First-principles data

* Na6CoS4 [P63mc]: r²SCAN mean net atomic charge of Na from Bader analysis 0.84 e, mean net atomic charge of Co from Bader analysis 0.84 e, mean net atomic charge of S from Bader analysis -1.47 e